[B3LYP-D4/C-PCM] second saddle point along the aqueous acid-hydrolysis pathway for Si-O bond scission in SiF3-OSi(OH)3 by H3O⁺ (SiO2 cluster model), 6 further explicit waters, etchant at 1 mol/L, associative path; at this point: H transfer: Si-O distance (bond to the leaving group) = 1.896 Å, magnitude of the imaginary frequency = 430 cm-1
[B3LYP-D4/C-PCM] intermediate in the aqueous cleavage of the Si-O bond of Si(OH)2-O in the ring Si(OH)2O(SiH2O)2 (a cluster model of strained SiO2) by OH⁻ with N(CH3)4⁺, 3 further explicit waters, etchant at 1 mol/L, its parts already together, associative path; at this point: adduct: Si-O distance (bond to the leaving group) = 1.683 Å
[B3LYP-D4/C-PCM] intermediate no. 3 in the aqueous reaction of the HF2⁻ anion that cleaves the Si-O bond of Si(OSiH3)F2-OSiH3, a SiO2 cluster model, 2 further explicit waters, etchant at 1 mol/L, associative path; at this point: adduct: Si-O distance (bond to the leaving group) = 1.939 Å
[B3LYP-D4/C-PCM] second intermediate in the aqueous cleavage of the Si-O bond of SiF3-OTi(OH)3 (a cluster model of a silicate of Ti) by acid hydrolysis with H3O⁺, 3 further explicit waters, etchant at 1 mol/L, associative path; at this point: adduct: Si-O distance (bond to the leaving group) = 1.679 Å
[B3LYP-D4/C-PCM] first transition state in the aqueous cleavage of the Si-O bond of Si(C6H5)(OH)2-OSiH3 (a cluster model of a low-k film or a silane's monolayer) by water (helped by H3PO4), 3 further explicit waters, etchant at 1 mol/L, associative path; at this point: Si-O forms: Si-O distance (bond to the leaving group) = 1.706 Å, magnitude of the imaginary frequency = 104 cm-1, Si-O distance (forming bond) = 2.326 Å, angle between the forming bond and the bond to the leaving group = 175 degrees
[ωB97X-D3(BJ)] intermediate of the gas-phase ligand exchange Pt(acac)2 + SiCl4 → Pt(acac)Cl + SiCl3OC(CH3)(CHC(CH3)(O)), singlet, with both the old and the new bonds; acac: acetylacetonate: Si-O distance (bond that the reaction forms) = 1.78 Å, Si-O Mayer bond order (bond that the reaction forms) = 1.30
[B3LYP-D4/C-PCM] intermediate in the aqueous cleavage of the Si-O bond of Si(OSiH3)2(O⁻)-OSiH3 (a cluster model of SiO2 in an alkali) by OH⁻, 3 further explicit waters, etchant at 1 mol/L, associative path; at this point: adduct (remark: continuum solvation is poor at so high a charge): Si-O distance (bond to the leaving group) = 1.853 Å
[B3LYP-D4/C-PCM] intermediate IM2 in the attack of HF on SiF3-OSiH3 (a molecular model of SiO2) leading to Si–O cleavage in water, 2 further explicit waters, etchant at 1 mol/L, associative path; at this point: adduct: Si-O distance (bond to the leaving group) = 1.857 Å
[B3LYP-D4/C-PCM] the second intermediate in the aqueous cleavage of the Si-O bond of SiF-O at a corner of the prism Si6O9, on the edge between its two triangles, whose other corners bear H (a cluster model of SiO2) by HF2⁻, 3 further explicit waters, etchant at 1 mol/L, associative path; at this point: adduct: Si-O distance (bond to the leaving group) = 1.765 Å
[B3LYP-D4/C-PCM] second saddle point along the aqueous acid-hydrolysis pathway for Si-O bond scission in Si(OSiH3)F2-OSiH3 by H3O⁺ (SiO2 cluster model), no further explicit waters, etchant at 1 mol/L, associative path; at this point: Si-O breaks and H transfer: Si-O distance (bond to the leaving group) = 2.483 Å, magnitude of the imaginary frequency = 114 cm-1
[B3LYP-D4/C-PCM] the second intermediate in the aqueous cleavage of the Si-O bond of SiF3-OGa(OH)2(H2O) (a cluster model of a silicate of Ga) by water, 3 further explicit waters, in pure water, associative path; at this point: adduct: Si-O distance (bond to the leaving group) = 1.714 Å
[B3LYP-D4/C-PCM] first transition state in the aqueous cleavage of the Si-O bond of Si(CH3)(OH)2-OSi(OH)3 (a cluster model of a low-k organosilicate) by HO2⁻ (keeping its O-O bond), 3 further explicit waters, etchant at 1 mol/L, associative path; at this point: Si-O forms: Si-O distance (bond to the leaving group) = 1.646 Å, magnitude of the imaginary frequency = 123 cm-1, Si-O distance (forming bond) = 2.319 Å, angle between the forming bond and the bond to the leaving group = 78 degrees
[B3LYP-D4/C-PCM] third transition state in the aqueous cleavage of the Si-O bond of Si(OH)3-OB(OH)2 (a cluster model of borosilicate glass) by two HF, 3 further explicit waters, etchant at 1 mol/L, its parts already together, associative path; at this point: Si-O breaks: Si-O distance (bond to the leaving group) = 2.221 Å, magnitude of the imaginary frequency = 101 cm-1
[B3LYP-D4/C-PCM] second transition state in the aqueous cleavage of the Si-O bond of Si(OH)F2-OH by two HF, 3 further explicit waters, etchant at 1 mol/L, its parts already together, associative path; at this point: H transfer: Si-O distance (bond to the leaving group) = 1.697 Å, magnitude of the imaginary frequency = 379 cm-1
[B3LYP-D4/C-PCM] third transition state in the aqueous cleavage of the Si-O bond of Si(NH2)2(OH)-OSiH3 (a cluster model of silicon oxynitride) by F⁻ with NH4⁺, 3 further explicit waters, etchant at 1 mol/L, its parts already together, associative path; at this point: Si-F forms: Si-O distance (bond to the leaving group) = 1.669 Å, magnitude of the imaginary frequency = 149 cm-1, Si-F distance (forming bond) = 2.497 Å, angle between the forming bond and the bond to the leaving group = 170 degrees
[B3LYP-D4/C-PCM] the second transition state in the aqueous cleavage of the Si-O bond of Si(OH)3-OH by OH⁻, 1 further explicit water, etchant at 1 mol/L, associative path; at this point: Si-O breaks and H transfer: Si-O distance (bond to the leaving group) = 2.357 Å, magnitude of the imaginary frequency = 218 cm-1
[B3LYP-D4/C-PCM] fourth transition state in the aqueous cleavage of the Si-O bond of Si(NH2)2(OH)-OSiH3 (a cluster model of silicon oxynitride) by HF with HCl, 3 further explicit waters, etchant at 1 mol/L, its parts already together, associative path; at this point: Si-O forms: Si-O distance (bond to the leaving group) = 1.654 Å, magnitude of the imaginary frequency = 70 cm-1, Si-O distance (forming bond) = 2.903 Å, angle between the forming bond and the bond to the leaving group = 175 degrees
[B3LYP-D4/C-PCM] second transition state in the aqueous cleavage of the Si-O bond of Si(OH)3-OSi(CH3)3 (a cluster model of a silylated oxide or low-k film) by OH⁻, 3 further explicit waters, etchant at 1 mol/L, associative path; at this point: Si-O breaks: Si-O distance (bond to the leaving group) = 2.268 Å, magnitude of the imaginary frequency = 175 cm-1
[ωB97X-D3(BJ)] the reactant complex of the gas-phase ligand exchange SiH(OCH3)3 + AlH3 → SiH2(OCH3)2 + AlH2(CH3O), singlet: Si-O distance (bond that the reaction breaks) = 1.70 Å, Si-O Mayer bond order (bond that the reaction breaks) = 0.90, Al-H distance (bond that the reaction breaks) = 1.60 Å, Al-H Mayer bond order (bond that the reaction breaks) = 0.94, Si-H distance (bond that the reaction forms) = 3.17 Å, Si-H Mayer bond order (bond that the reaction forms) = 0.00
[B3LYP-D4/C-PCM] transition state in the aqueous cleavage of the Si-O bond of Si(OSiH3)(CH3)2-OSiH3 (a cluster model of a low-k organosilicate) by two HF, 3 further explicit waters, etchant at 1 mol/L, its parts already together, direct path with no adduct; at this point: Si-F forms, Si-O breaks and 5 H transfers: Si-O distance (bond to the leaving group) = 1.870 Å, magnitude of the imaginary frequency = 488 cm-1, Si-F distance (forming bond) = 1.870 Å, angle between the forming bond and the bond to the leaving group = 175 degrees
[B3LYP-D4/C-PCM] third transition state in the aqueous cleavage of the Si-O bond of Si(OSiH3)3-OH (a cluster model of SiO2) by water (helped by H2PO4⁻), 3 further explicit waters, etchant at 1 mol/L, associative path; at this point: H transfer: Si-O distance (bond to the leaving group) = 1.786 Å, magnitude of the imaginary frequency = 390 cm-1